DFT results

compound; space group; case; method; result
As13Zr12; R-3m, #166; -; DFT-r2SCAN; "ρ 6.70 g/cm3; decomposition energy (negative if stable) 42 meV per atom; energy of cohesion 5.47 eV/atom; D(EF) 0.41 per eV per atom"
ScTi3Sn7SbO16; C2/m; -; a learned potential, on slabs that it relaxed and DFT didn't; "mean surface energy γ of the equilibrium morphology (slabs relaxed by ML force field, not by DFT) 0.56 J m⁻²; relative area of the predominant {hkl} family on the equilibrium crystal shape (ECS), from MLIP-optimized slabs without DFT reoptimization 27 %; equilibrium crystal shape (ECS) flatness (slabs relaxed by ML potential, not DFT) 1.18; Wulff shape elongation (MLIP-relaxed slabs, no DFT relaxation) 1.89; ECS sphericity from MLFF-relaxed slabs without DFT relaxation 0.87"
Zr4Te8F; P3m1; -; DFT-r2SCAN; average volume per atom 30.7 A^3/atom
In4Pt2Sc5; Pbam, #55; -; DFT-r2SCAN; "G 48 GPa; tensile modulus 123 GPa"
Ga11Hf19Os25; Fmm2, #42; single copper impurity atom; DFT-r2SCAN; "copper heat of solution 1.28 eV; Cu dissolution enthalpy under solute-saturated conditions 1.28 eV; V(cell with one Cu solute) − V(pristine cell) 0.8 Å³; change in heat of solution ΔH_sol on going from the elemental reference to saturation 0.00 eV"
Ni5Zn3Ga2; R-3m; -; DFT-r2SCAN; magnetic moment 0.00 Bohr magnetons per atom
Sr5V3O13; P-6; no spin; r2SCAN+U; ρ 4.05 g/cm3
Cd2F2S; P42/nmc, #137; -; DD-r2SCANH with spin-orbit coupling; DD-r2SCANH minimum direct gap minus fundamental gap 0.15 eV